First-principles data

DFT-LDA predicts that an atomically thin sheet of CrSeBr (space group Pmmn, no. 59) (2 layers) has a net magnetic moment of 1.00 μB/atom.
r2SCAN+D3(BJ)-ATM predicts that a (100)-oriented surface of Pd3Ag4 (space group Immm, no. 71) (4.2 Å film) has a computed band gap of 0.00 eV.
r²SCAN predicts that a (100)-oriented surface of BaIrSnGe (space group P4/nmm, no. 129) (4.2 Å film) has a mean distance to the nearest neighbour of 2.590 Å, a distance between the film's outermost nuclei of 3.425 Å and a shortest distance between two atoms of 2.311 Å.
MACE-MPA-0 (machine-learned potential) gives Li_i^{×} in LiInP2O7 (space group P2_1, no. 4) (44-atom cell, from the pure elements) a formation energy of -2.48 eV.
GGA-PBEsol gives Se substituting for Bi (site 1 of 2) in Rb3KNa2Bi2 (space group P3m1) (1 in 8) (remark: doubtful) a net spin moment of the cell of 0.232 μB and a largest spin moment on one atom of 0.009 μB.
GGA-PBEsol predicts that a (001)-oriented surface of TiTaO4 (space group P2/c, no. 13) (10.0 Å film) has a density of states within about 0.2 eV of the Fermi level of 0.398 states/eV per atom, a spin polarisation near the Fermi level of 0.79 % and a largest spin moment on one atom of 0.403 μB.
GGA-PBEsol predicts that Mn_In in Nb3In (space group Pm-3n, no. 223) (1 in 8) has a density of states within about 0.4 eV of the Fermi level of 1.176 states/eV per atom.
r²SCAN gives Cd substituting for Ag in Sc3AgIn2 (space group P-3m1) (1 in 6) a density of states within about 0.4 eV of the Fermi level of 0.738 states/eV per atom.
r²SCAN predicts that V_Cd^{×} (next to 4 Te) in ordered Mg0.2Cd0.8Se0.4Te0.6 (space group Cm, no. 8) (30-atom cell) (remark: doubtful: the moment doesn't fit the electron count, so bands are partly filled on this k-mesh) has a net spin moment of the cell of 0.737 μB and a largest spin moment on one atom of 0.117 μB.
DFT-LDA gives Mg2Pd5PtB (space group I4mm) (remark: doubtful: it includes the strain energy of another functional's geometry) an energy of mixing from Mg2Pt6B and Mg2Pd6B in the Fm-3m structure of -7.986 meV/atom.
rev-vdW-DF2 predicts that N_C^{×} (next to 6 Ti) in HfTi2C2N (space group P3m1, no. 156) (54-atom cell, from the pure elements) (remark: doubtful: it includes the strain energy of another functional's geometry) has a formation energy of -1.98 eV.
HSE predicts that Sc6BiSe3 (space group P2_1/m, no. 11) has a density of states within about 0.4 eV of the Fermi level of 0.494 states/eV per atom.